- Zr2VPt (P4/mmm), neutral vacancy on the vanadium sublattice, 32-atom cell, from the pure elements: DFT-PBEsol (remark: doubtful: the cells may be in different spin or electronic states, so their differences needn't come from the stated change) defect formation energy 1.15 eV
- YIr2O6 (P-31m), (11-20) facet, 10.4 Å film: MACE-MPA-0 (machine-learned potential) (remark: not the ground state) surface energy 1.26 J/m2
- Cu3AsS4 (P-43m), V substituting for As, 1 in 4: r2SCAN+rVV10+SOC substitution energy -2.72 eV
- Ho2O3 (P-3m1): DFT (LDA) (remark: not the ground state) largest spin moment on one atom 3.838 μB